Q: What does DD-PBE0 on HSE06 geometries give for Mn substituting for Ga in IGZO [P2/m] (Ga and Zn ordered in rows, charge +2, spin 1, about Cs symmetry, nucleus: In with 6 O at 2.13 to 2.28 Å, 3.61 Å from the atom with the most spin, mean of 2 alike) (remark: the sign means little, as η is near 1)?
A: The CQ(¹¹⁵In) is 163 MHz.

Q: What does DD-PBE0 on HSE06 geometries give for Zn substituting for In in c-indium sesquioxide (charge +1, spin 1, on the In site with 6 O at a mean 2.19 Å, about C2 symmetry, nucleus: In with 6 O at 2.13 to 2.29 Å, 4.79 Å from the atom with the most spin, mean of 2 alike) (remark: a lower, rearranged state exists; the sign means little, as η is near 1)?
A: The CQ(¹¹⁵In) is -96.9 MHz.

Task: estimate the HSE06 hybrid DFT result for the complex formed by In substituting for Zn and a vacancy on the Zn sublattice in wurtzite zinc(II) oxide (charge 0, spin 1/2, about C1 symmetry, nucleus: In with 4 O at 1.98 to 2.16 Å, part of the defect, 4.56 Å from the atom with the most spin).
Answer: CQ(¹¹⁵In) 263 MHz, EFG asymmetry parameter η 0.88 and net unpaired spin inside the atomic Voronoi polyhedron 0.000 electrons